First-principles data

According to DFT-HSE06, rhombohedral Ti₇Sn₄ [No. 166] (remark: doubtful: it includes the strain energy of another functional's geometry) has a formation energy of -0.34 eV/atom.
According to DFT-PBEsol, rhombohedral La₄Ga₂Al [No. 166] has a formation energy of -0.37 eV/atom.
At the DFT-PBEsol level, trigonal ScInCr₂O₈ [No. 164] (remark: doubtful: two programs disagree under PBEsol) shows a formation energy of -2.09 eV/atom.
At the DFT-HSE06 level, orthorhombic In₆TaVO₈ [No. 25] shows a formation energy of -1.57 eV/atom.
According to PET-MAD-S 1.6 (machine-learned potential), orthorhombic MgRuGa [No. 38] has a formation energy of -0.27 eV/atom.
At the rev-vdW-DF2 level, trigonal Ga₂TeSe [No. 156] shows a formation energy of -0.42 eV/atom.
According to optB88-vdW, BaSrZn4AlSn3 [I212121] (remark: doubtful: it includes the strain energy of another functional's geometry) has a formation energy of -0.40 eV/atom.
At the DFT-PBEsol level, hexagonal HfPdSb [No. 189] shows a formation energy of -0.60 eV/atom.
According to DFT-PBEsol, monoclinic AuCuS₄ [No. 13] has a formation energy of -0.11 eV/atom.
At the DFT (LDA) level, orthorhombic Mg₂LaPt [No. 63] (remark: doubtful: it includes the strain energy of another functional's geometry) shows a formation energy of -0.68 eV/atom.
At the r2SCAN+SOC level, monoclinic BaAu₁₁Zn [No. 12] (remark: doubtful: it includes the strain energy of another functional's geometry) shows a formation energy of -0.26 eV/atom.
At the SevenNet-0 (machine-learned potential) level, hexagonal Hf₆GaP₂ [No. 189] shows a formation energy of -0.75 eV/atom.
According to DFT-r2SCAN, tetragonal Nb₄WSi₃ [No. 140] has a formation energy of -0.64 eV/atom.
At the BEEF-vdW level, monoclinic La₅NO₂Se₂S₂ [No. 12] (remark: doubtful: it includes the strain energy of another functional's geometry) shows a formation energy of -2.54 eV/atom.
According to optB88-vdW, orthorhombic SrAl₄Ga₂ [No. 25] (remark: doubtful: it includes the strain energy of another functional's geometry) has a formation energy of -0.23 eV/atom.
At the PET-OMat-S (machine-learned potential) level, orthorhombic InSn₅ [No. 65] (remark: doubtful: it relaxed to a cell whose proportions differ from the given one's by over 8%) shows a formation energy of 0.03 eV/atom.